MgCo6AsP3 [P-6m2], Ir substituting for Co (4-fold site), 1 in 18 | HSE06 hybrid DFT (remark: doubtful: the cell isn't fully relaxed) | DOS near EF (about ±0.4 eV) 0.386 states/eV per atom
La2Ni2GeSi [P-6m2] | AM05 | DOS near EF (about ±0.4 eV) 0.931 states/eV per atom
tetragonal Bi₄Ni(100) slab [P4/nbm], 9.7 Å slab | DFT (PBEsol) | mean nearest-neighbour distance 2.664 Å | film thickness t from the outermost nuclear positions 8.519 Å | min. internuclear distance 2.602 Å
monoclinic ScNaAs₂O₇ [C2], neutral vacancy on the arsenic sublattice (V_{As}), simulation box of 33 atoms | r2SCAN+D3(BJ) | total magnetic moment per cell 1 Bohr magnetons | largest on-site spin moment 0.377 Bohr magnetons